Simulation summary

Formula & Symmetry & Case & Theory & Sn IS vs. CaSnO3 or SnO2 [mm/s] & Sn Mössbauer ΔEQ [mm/s] & Electric field gradient Vzz at Sn [×10²¹ V/m²] & Asymmetry parameter η of the Sn EFG tensor \\
\hline
CoF4Sn & P-1, #2 & 119Sn Mössbauer spectrum & r²SCAN & 3.83 & 1.57 & -18.7 & 0.28 \\
CaCs4Se9Sn3 & R3, #146 & 119Sn Mössbauer spectrum & r²SCAN+rVV10 & 1.55 & -0.92 & 9.86 & 0.90 \\
Na4O3Sn & Cc, #9 & 119Sn Mössbauer spectrum & r²SCAN & 1.59 & 1.43 & -17.1 & 0.18 \\
CrSn2Zr6 & P-62m, #189 & 119Sn Mössbauer spectrum & r²SCAN & 1.71 & -0.96 & 11.6 & 0.03 \\
Al2Sn2Sr & I4/mmm, #139 & 119Sn Mössbauer spectrum & r²SCAN & 2.26 & 1.22 & -14.7 & 0.00 \\
Ir3LaSn2 & P6/mmm, #191 & 119Sn Mössbauer spectrum & r²SCAN & 1.39 & 1.08 & -13.0 & 0.00 \\
Cu4Ga3SnSr2 & P-4m2, #115 & 119Sn Mössbauer spectrum & r²SCAN & 1.88 & 1.20 & -14.5 & 0.00 \\
GaPt2Sn & Pnma, #62 & 119Sn Mössbauer spectrum & r²SCAN & 1.76 & -0.59 & 7.12 & 0.19 \\